crystal, case, theory, remark, result
amorphous SiO2 with 4.1 OH per nm², "reaction O-H* + MoO2Cl2 → O-MoO2Cl* + HCl at a full inhibitor layer of butyltrihydroxysilane (bound by Si(nBu)(OH)3 + H* → SiC4H11O2* + H2O; 2.8 per nm²), 1.45 nm² cell", r²SCAN+rVV10, not checked against measurements; an unconfirmed saddle; one patch of a glass that a learned potential made; the slab has a lower form, transition-state energy (relative to the separated reactants) 0.25 eV; activation barrier (from the adsorbed state) 1.31 eV
formation of MoO* and N(CH3)2* from MoO(N(CH3)2)* on the (111)-oriented Mo surface, -, harmonic transition-state theory on RPBE//rev-vdW-DF2, -, "log10 of the forward rate constant in s⁻¹ (200 °C) 8.8; log10 of the forward rate constant in s⁻¹ (300 °C) 9.6; log10 of the forward rate constant in s⁻¹ (400 °C) 10.2; log10 of the backward rate constant in s⁻¹ (300 °C, per site at unit coverages) 12.0"